Calculated properties

YCuGeS3 (P21/m) was studied in GGA-PBEsol, where its direction-averaged hole mass m<sub>h</sub> (harmonic mean) equals 1.028 m0, its VRH shear modulus G equals 23.25 GPa, its polycrystalline Young's modulus (Hill) equals 59.80 GPa, its ν<sub>H</sub> equals 0.286 and its longitudinal sound velocity v<sub>l</sub> (polycrystalline) equals 4.181 km s⁻¹.
Ag (Im-3m) was studied in HSE12s, where its computed bandgap equals 0.00 eV. In experiments on Ag (Fm-3m), the band gap is 0 eV (a metal, no gap).
Within PBEsol+DMFT, NiTi (P4/nmm) is found to have a largest long-lived d-shell local moment in the paramagnetic state of 0.187 Bohr magnetons, a largest equal-time local magnetic moment of any d shell of 1.652 Bohr magnetons and a quasiparticle mass renormalization of 1.268.
Within PET-OMAD-S (machine-learned potential), B<sub>3</sub>CTi<sub>4</sub> (Pm-3m) is found to have an incompressibility of 195 GPa.
BeMg<sub>3</sub>SeTe<sub>3</sub> (Amm2) was studied in r²SCAN, where its v<sub>t</sub> (polycrystal) equals 2.160 km s⁻¹ and its Debye characteristic temperature from elastic data equals 234.7 K.
Within SevenNet-0 (machine-learned potential), As<sub>4</sub>Zr<sub>3</sub> (I-43d) (-2.4% [001] uniaxial strain) is found to have an E(ε) − E(0) of 3.204 meV per atom and a stress along the uniaxial loading direction (positive for tension) of -2.304 GPa.
RbYbSe2 (P63/mmc) was studied in r²SCAN, where its volume equals 29.5 Å^3/atom.
Within TASK, RbKHgSb (P-6m2) is found to have a D(E) averaged from about 0.2 eV below to about 0.2 eV above E<sub>F</sub> of 0.463 states/eV per atom.
Within HSE, Al<sub>3</sub>Ru<sub>2</sub> (I4/mmm) is found to have a volume of 13.4 Å^3/atom.
Within r²SCAN, TiMo4 (C2/m) is found to have a density of 9.144 g/cc, an average nearest-neighbor distance of 2.695 Å, a unit-cell parameter a of 12.88 Å, a b lattice parameter of 4.433 Å, a cell parameter along the c axis of 2.773 Å and a ∠(a, c) of the conventional cell of 98.00 deg.
Within GGA-PBEsol, Sn3SeTe2 (P-3m1) (+0.5% uniaxial strain along [0001]) is found to have a lowest ω<sub>opt</sub>(Γ) (< 0 if imaginary) of 28.51 cm-1.
Within r2SCAN+D3(BJ), SeTeZr (P2<sub>1</sub>/m) (at 2 GPa) is found to have a unit-cell parameter a of 6.323 Å, a b lattice parameter of 3.840 Å, a cell parameter along the c axis of 6.652 Å, a density of 6.125 g/cc, an average nearest-neighbor distance of 2.737 Å and a shortest center-to-vertex distance in the Te coordination polyhedron of 2.875 Å.
Mg2GaAl3O8 (R3m) (+2.4% biaxial strain in the (10-10) plane, other dimensions held) was studied in r²SCAN, where its m<sub>e</sub>* equals 0.35 m0.
Within r²SCAN, Ag<sub>2</sub>BiCl<sub>6</sub>Li (R3) is found to have a formation energy of -1.11 eV/atom.
V2Cu3Ni3 (Pmmm) was studied in r²SCAN, where its volume equals 11.8 Å^3/atom.
Within r²SCAN, Cd3STe2 (Imm2) is found to have a m<sub>e</sub>* of 0.10 m0.